{"compound": "A15 trivanadium silicide", "space_group": "Pm-3n, no. 223", "method": "HISS", "density of states within about 0.2 eV of the Fermi energy [states/eV per atom]": 0.857}
{"compound": "La2Ag2SiZn", "space_group": "P3m1, no. 156", "system": "with the lattice vectors of La2Ag2SiSn", "method": "r²SCAN+SOC", "density of states within about 0.2 eV of the Fermi energy [states/eV per atom]": 0.910}
{"compound": "Ti6In2N", "space_group": "P-3m1, no. 164", "method": "DFT-r2SCAN", "density of states within about 0.2 eV of the Fermi energy [states/eV per atom]": 1.079}
{"compound": "Hf5C2Ge2Sn", "space_group": "R3m, no. 160", "method": "r²SCAN+SOC", "density of states within about 0.2 eV of the Fermi energy [states/eV per atom]": 0.451}